First-principles data

Q: What does r2SCAN+rVV10 give for antipolar Pbca-Hf0.5Zr0.5O2 with 3.12% O-site vacancies that are not charge-compensated (clamped to the polar phase's (111) plane at +2% biaxial strain, in its own lowest orientation, one quasi-random Hf16Zr16O62 cell) (remark: not checked against measurements)?
A: The calculated band gap E_g (counting any defect levels) is 1.75 eV.

Q: What does LC-ωPBE-D3(BJ)/SMD//B3LYP-D4 give for the rupture of the Si–O linkage of Si(OH)2F-OH by H3PO4 acting together with H3O⁺ in water (3 further explicit waters, etchant at 1 mol/L, its parts already together, associative path) (remark: this method missed its lab check)?
A: The ΔG of the reactant complex vs. separated reactants (25 °C) is 22.0 kJ mol⁻¹, the ΔG_TS1 relative to the sum of the isolated reactants (Si–O bond making, T = 25 °C) is 49.4 kJ mol⁻¹, the ΔG(INT1, adduct) at 25 °C relative to separated reactants is 33.7 kJ mol⁻¹, the ΔG of TS2 vs. separated reactants (H transfer, 25 °C) is 41.8 kJ mol⁻¹, the Gibbs energy ΔG of the 2nd intermediate (addition complex) relative to the infinitely separated reactants at 25 °C is 31.0 kJ mol⁻¹ and the relative Gibbs energy of intermediate 3 (adduct, 25 °C, separated reactants = 0) is 27.4 kJ mol⁻¹.

Q: What does PBEsol on HSE06 geometries give for a Cl substitutional on C adjacent to a P substitutional on Si (Cl_C–P_Si) in 4H-carborundum (4H polytype, charge -1, spin 1/2, on the hexagonal site of C and the quasi-cubic site of Si, about C1 symmetry, nucleus: C with 4 Si at 1.84 to 1.89 Å, 1.84 Å from the atom with the most spin) (remark: rough, as it's sensitive to the k-mesh)?
A: The ¹³C isotropic hyperfine parameter a_iso is 19.5 MHz and the ¹³C anisotropic hyperfine parameter b (A∥ = a + 2b) is 2.58 MHz.

Q: What does r2SCAN ΔSCF give for an O atom (neighbours Ga at 1.85 Å (which has 4 O), In at 2.10 Å (5 O), In at 2.30 Å (5 O); 2.93 Å from the defect) at an O vacancy holding one H (charge -1; as H on metal; the missing O was bonded to 2 In and 2 Ga; nearest metals In at 1.9 Å, Ga at 2.1 Å, In at 2.2 Å, Ga at 2.3 Å and Ga at 3.4 Å) in amorphous In-Ga oxide (In:Ga = 2:1) (remark: not checked against measurements; a learned potential made the glass; it may ionize in a larger cell; metals trap two of the electrons, and in HSE06 such forms are almost never as stable as charge +1; includes a lasting rearrangement of the glass; without the cell's charged background, about 0.2 eV higher per unit of positive charge)?
A: The core-electron binding energy shift ΔCEBE of O 1s from the O mean in the defect-free film is -0.58 eV.

Task: estimate the PBEsol on rescaled r2SCAN geometries result for an isolated [2-1-10] wire in vacuum, 0.49 nm in diameter, of Pd2Al3 (P-3m1, #164) (5 atoms per repeat, as Al3Pd2) (remark: partly reconstructed from the ideal cut).
Answer: N(E_F) 0.354 states/(eV atom)

Task: estimate the r2SCAN+rVV10 result for a single Sb adatom on monolayer WS2 (remark: this method missed its lab check on barriers; the search for paths was incomplete).
Answer: hopping diffusion barrier E_hop along the lowest-barrier direction 0.010 eV

Q: What does r2SCAN+rVV10 give for the etch step (*O)2SiF2 + F(g) → (*O)SiF3 + *O• (F• breaking the Si-O back bond, from the Si side) on non-crystalline SiO2 with 4.1 F atoms per square nanometre (at a site where one Si atom starts bonded to F at 1.56, F at 1.58, O at 1.60, O at 1.61 Å, 1.45 nm² cell) (remark: not checked against measurements; one patch of a glass that a learned potential made; one site of one small amorphous model; the surface is metastable, as it has a lower form)?
A: The adsorption energy of the reactant in the initial state, negative when bound is -0.43 eV, the E(product) − E(separated reactants) is -0.58 eV and the lowest reaction energy found among the sites, separated reactants to product is -0.86 eV.

Task: estimate the ωB97X-D3(BJ) result for the gas-phase abstraction Al(N(CH3)2)3 + H → Al(CH3NCH2)(N(CH3)2)2 + H2.
Answer: ΔS‡(298 K, 1 bar) relative to separated reactants on the doublet surface -82.9 J/(mol K) and zero-point energy correction to the activation enthalpy from separated reactants (doublet pathway) -5.4 kJ mol⁻¹

Q: What does rev-vdW-DF2 give for Al(dmap)(CH3)2 adsorbed on Al-terminated NiAl(100) (dmap: 1-dimethylamino-2-propoxide) (remark: some starts fell apart, so it may be short-lived)?
A: The shortest aluminum-aluminum bond from adsorbate to surface is 2.49 Å, the d_min(C–Al), adsorbate C to surface Al is 2.13 Å, the d_min(O–Al), adsorbate O to surface Al is 1.91 Å, the d_min(N–Al), adsorbate N to surface Al is 2.23 Å, the longest Al–C bond in the adsorbed species is 2.27 Å and the maximum C-C bond length within the adsorbate is 1.53 Å.

Task: estimate the ωB97M-V//ωB97X-D3(BJ) result for gaseous PtCl2(tmeda) (name: dichloro(tetramethylethylenediamine)platinum).
Answer: weight of Pt-centered 5d orbitals in the fragmented anion's excess-electron orbital 70 %, weight of Cl-centered 3p orbitals in the fragmented anion's excess-electron orbital 29 % and root-mean-square radius of the orbital occupied by the excess electron in the dissociated anion 1.7 Å

Q: What does r2SCAN meta-GGA give for an In vacancy near the interface of pseudomorphic In0.5Ga0.5As on InP(001) (5.1 Å into the In0.5Ga0.5As from interface 1, at a site bonded to 4 As) (remark: one site in one model; one charge is only metastable; the defect moves or rebonds away from this site; the same calculation in HSE06 missed its lab check)?
A: The defect transition level (0/-1) above E_V of In0.5Ga0.5As is -0.03 eV.

Task: estimate the r2SCAN+rVV10 result for the reaction SnCl4(g) → SnCl3* + Cl* (dissociative adsorption) at the two atoms of one dimer (bare Ge and bare Ge) on otherwise H-covered Ge(001)-2×1 (2.56 nm² cell).
Answer: new Sn-Ge bond length in the product 2.62 Å and new Cl-Ge bond length in the product 2.18 Å